| Formula | Space group | Case | Theory | Remark | Result |
|---|---|---|---|---|---|
| rutile tin(IV) oxide | P42/mnm | interstitial antimony (Sb(i)) diffusion, 3+ charge state | r2SCAN meta-GGA | - | migration energy along [1 -1 0] 1.44 eV; upper-bound migration barrier for 3D percolation 1.73 eV |
| 1T-rhodium ditelluride | - | neutral tellurium vacancy defect (Vac(Te)), Te-rich | r2SCAN+rVV10 | - | formation energy 2.25 eV |
| Sr2PdAl intermetallic | R3m | - | r2SCAN+rVV10 | - | V/N 33.8 Å^3/atom |
| NaCl-type dysprosium monoantimonide | - | (111) slab, half a layer of Dy termination above Sb | r2SCAN+rVV10 | - | half the trace of the surface stress tensor (tensile positive) -0.6 N/m |
| wurtzite gallium mononitride | - | substitutional beryllium on the gallium site next to substitutional lithium on the gallium site (Be(Ga)–Li(Ga)) | HSE06 hybrid DFT | the host may rearrange around Be_Ga–Li_Ga(0) | binding energy for neutral pair from neutral constituents (> 0 is attractive) 1.13 eV |
| monoclinic hafnium(IV) oxide | - | substitutional barium on the hafnium site next to the fluorine interstitial (Ba(Hf)–F(i)) | HSE06 hybrid DFT | Ba_Hf–F_i can rearrange into a lower defect; the host may rearrange around Ba_Hf(+1); a lower state of Ba_Hf(+1) may be missing; F_i(+1) can rearrange into a lower defect; F_i can rearrange into a lower defect | binding energy for Fermi level at the host's own trapped hole's level (> 0 is attractive) 0.46 eV |
| GeSb2Se4 | R-3m | Se vacancy, site 6c at 0 0 0.13 | r2SCAN+rVV10 with HSE06 band edges | further charges may be stable | ε(2+/0) − Ev 0.25 eV; Ec − ε(2+/0) 0.16 eV |
| yttrium sulfide Y6S5 | C2/m | (10-1) slab, Y6S5 termination above Y6S5 | r2SCAN meta-GGA | - | S surface-atom displacement along the outward normal, referenced to the slab center 0.18 Å |
| monoclinic aluminum orthoniobate | - | aluminum on the niobium site (Al(Nb)) | r2SCAN with HSE06 band edges | - | number of unpaired electrons (q = +2) 0.00; number of unpaired electrons (q = +1) 1; number of unpaired electrons (q = -1) 1; number of unpaired electrons (q = -2) 0.00 |
| rhodium boride Rh2B | Pnma | (112) slab, B termination above B and Rh | r2SCAN meta-GGA | - | half the trace of the surface stress tensor (tensile positive) 2.2 N/m |
| thallous dichromate (Tl2Cr2O7) | P-1 | thallium vacancy (Vac(Tl)) diffusion, ion charge: 1, path: the easiest | r2SCAN on a learned potential's paths | - | Em 0.52 eV |
| orthorhombic diantimony triselenide | Pnma | antimony self-interstitial (Sb(i)), in the growth limit that most favours this defect | r2SCAN+rVV10 with HSE06 band edges | further charges may be stable; The perfect crystal gains by a distortion that a defect or a carrier set off in another calculation, so it is probably unstable at 0 K, and these numbers are for the undistorted form | ΔEf(q = +3) with the Fermi energy at the VBM 0.68 eV; ΔEf(q = +2) with the Fermi energy at the VBM 0.79 eV; ΔEf(q = +1) with the Fermi energy at the VBM 0.76 eV; ΔEf(q = 0) with the Fermi energy at the VBM 1.51 eV; ΔEf(q = -1) with the Fermi energy at the VBM 2.49 eV |
| Cs2NiN4O12 | P-1 | - | r2SCAN+U | - | formation energy relative to the convex hull 0.0 meV atom⁻¹; calculated density 3.15 g/cc |
| CuAu-I AlGaAs2 | - | aluminum vacancy (Vac(Al)) diffusion, ion charge: 3, path: the easiest that leads in all three directions | r2SCAN on a learned potential's paths | - | 3D percolation barrier for hops only between the migrating ion's own lattice sites 3.00 eV |
| Bi6SnSe10 | R-3m | (0001) surface, ending in Se over Bi, Se, Bi, Se, Se, Bi, Se and Sn, from the bulk band edges | r2SCAN+rVV10 | - | ionization potential (IP) 5.66 eV |
| A-site-ordered perovskite Ru4Cu3LaO12 | - | (211) slab, O termination above LaRu (out of LaCuRu2), O, O and O | r2SCAN meta-GGA | - | electron work function 4.18 eV |